Computed values

Formula, Case, Method, Remark, Result
clean amorphous Al₂O₃, "surface O atom (bonded to 2 Al, and to W of the adsorbate; 0.1 Å above the adsorbate-free surface's top heavy atom) beside reacted WF6 (split into F5W (on Al and O) and F (on Al)), surface concentration Γ = 0.90 nm⁻²", r2SCAN on r2SCAN+rVV10 geometries, "one small patch, and a learned potential made the glass; other products may be lower", Bader charge on O in the ground state -1.40 e; Bader charge of O with the core hole (hole charge included) -0.84 e
"SiO₂ (amorphous, Si-CH₃ coverage 4.1 nm⁻²)", "O atom (bonded to H, and to Si of the surface) of intact adsorbed OH, surface concentration Γ = 0.69 nm⁻²", r2SCAN on r2SCAN+rVV10 geometries, "one small patch, and a learned potential made the glass; at best metastable, as a reacted form is lower; a bond of the surface opens", "Bader charge on O in the ground state -1.46 e; Bader charge of O with the core hole (hole charge included) -0.84 e; screening electrons gained by the adsorbate with the core hole (Bader count, which overstates charge transfer) 0.21"
"hydroxylated m-HfO₂(1̄11) with 2.3 terminal OH, 2.3 bridging OH and 2.3 H₂O per nm²", "surface O atom (bonded to 3 Hf, and to Zn of the adsorbate; 1.9 Å below the adsorbate-free surface's top heavy atom) beside the adsorbed product of the step O-H* + ZnEt2 → O-ZnEt* + C2H6, surface concentration Γ = 0.76 nm⁻²", r2SCAN on r2SCAN+rVV10 geometries, the product may have lower forms, Bader charge on O in the ground state -1.33 e; Bader charge of O with the core hole (hole charge included) -0.82 e